rhodium telluride Rh$_{7}$Te$_{10}$ [P$\bar{1}$] by r²SCAN+rVV10 → crystal density 8.74 g/cm3, energy relative to competing phases 8 meV/atom, cohesive energy 4.31 eV atom⁻¹, N(E$_{F}$) 0.45 per eV per atom